Crystal & System & Method & Remark & Reaction energy relative to isolated adsorbed species, without coadsorbate interactions [eV] \\
\hline
reaction CH3OH* → CH3* + OH* on Ir(211) precovered with 1.6 hfac per nm² & 1.82 nm² cell, hfac: hexafluoroacetylacetonate & optB88-vdW//rev-vdW-DF2 & not checked against measurements & -0.55 \\